Calculated properties

According to DD-r²SCANH, BiGaCl6 (space group R-3, no. 148) has a calculated minimum vertical band gap of 4.499 eV.